{"compound": "4H-silicon carbide", "system": "(Sc_{Si} + V_{C}) complex, 4H polytype, charge -2, spin 1/2, on the hexagonal site of C and the quasi-cubic site of Si, about Cs symmetry, nucleus: C with 4 Si at 1.88 to 1.95 Å, 3.4 Å from the atom with the most spin, mean of 2 alike", "method": "DD-PBE0 on HSE06 geometries", "isotropic ¹³C hyperfine coupling a [MHz]": 56.5, "axial ¹³C hyperfine coupling b (A∥ = a + 2b) [MHz]": 5.87, "net spin on the atom (in its Voronoi cell) [electrons]": 0.071}
{"compound": "C", "space_group": "Fd-3m", "system": "Mg on C's site next to Si on C's site, charge +1, spin 1/2, about Cs symmetry, nucleus: C with 3 C at 1.47 to 1.62 Å and 1 Mg at 1.85 Å, with the most spin", "method": "PBEsol on HSE06 geometries", "remark": "probably depends on the cell's size", "isotropic ¹³C hyperfine coupling a [MHz]": 24.9, "axial ¹³C hyperfine coupling b (A∥ = a + 2b) [MHz]": 20.7, "net spin on the atom (in its Voronoi cell) [electrons]": 0.173}